Simulation summary

Ge2SiN4 [No. 9], neutral V_Si, 28-atom host supercell
functional: PBE0
calculated electronic gap between occupied and empty levels: 2.371 eV
total magnetization of the cell: 4 Bohr magnetons
highest spin magnetic moment among all atomic sites: 0.582 Bohr magnetons